Within PET-OMat-S (machine-learned potential), Br at the Se position in SiSe2 (C2/c) (1 in every 24 substituted) (remark: doubtful: it includes the strain energy of another functional's geometry) is found to have an energy of substitution of 0.66 eV.
A (010)-oriented surface of titanium iridium silicide TiIrSi2 (P21/m) (6.0 Å thick film) was studied in GGA-PBE, where its density of states N(E) averaged over approximately EF ± 0.2 eV equals 0.702 states/eV per atom.